DFT-r2SCAN run on calcite-type MnCO3 finished: net magnetization = 0.00 μB per atom
DFT-r2SCAN run on Mg3Pt4Cd (P4/mmm) finished: net magnetization = 0.00 μB per atom